First-principles data

orthorhombic PtPdSi₂ (platinum palladium silicide) (Pmn2₁), uniaxial [010] strain of -1.5% by PBEsol -> volume 14.6 Å³/atom
rhombohedral TlFeO₃ (thallium iron oxide) (R3̄c), -3% biaxial strain parallel to (101̄0), zero out-of-plane strain by PBE -> mean distance to the nearest neighbour 1.987 Å, shortest distance from O to its first shell of neighbours 1.922 Å, longest distance from O to its first shell of neighbours 1.953 Å
monoclinic ordered Si₀.₅Ge₀.₂₅Sn₀.₂₅ (Pm), +1.5% biaxial strain parallel to (010) by r2SCAN (remark: without LO-TO splitting) -> highest zone-center phonon 443 cm-1
rhombohedral antimony telluride (Sb₂Te₃) (R3̄m), at a pressure of 1 GPa by PBE+D3 -> lowest optical phonon at the zone centre (negative if imaginary) 54.52 cm⁻¹
monoclinic ordered Ge₂.₅Sn₀.₅N₄ (Pm), -0.5% biaxial strain parallel to (100) by HSE06 -> calculated smallest direct gap 2.755 eV
orthorhombic Hf₃WO₈ (hafnium tungsten oxide) (Pmmm), +3% biaxial strain parallel to (001) by PBEsol -> volume 10.7 Å³/atom
cubic intermetallic BaAl₂ (Fd3̄m) by rev-vdW-DF2 -> bulk modulus 43 GPa
monoclinic ordered Sn₀.₁₂₅Si₀.₈₇₅ (P2₁/m), uniaxial [001] strain of -0.8% by LDA -> calculated band gap 0.00 eV
α-quartz SiO2 (P3221) by PBE0 -> calculated band gap 8.42 eV [measured: band gap = 8.9 eV (α-quartz)]
orthorhombic InAuO (indium gold oxide) (Cmme) by PBE -> formation energy -0.29 eV/atom
monoclinic MgSn₅O₆ (magnesium tin oxide) (Cm) by MACE-MPA-0 (machine-learned potential) (remark: without LO-TO splitting) -> highest zone-center phonon 510 cm-1
cubic BST50 (BaSrTi₂O₆) (Fm3̄m) by r2SCAN -> volume 12.3 Å³/atom